Simulation summary

DFT (PBEsol) run on hexagonal Mg-Ni-Pd-Ga compound Mg3Ni2PdGa3 (P-6, #174) finished: electronic DOS in a window of about ±0.2 eV centered on the Fermi energy = 0.443 states/eV per atom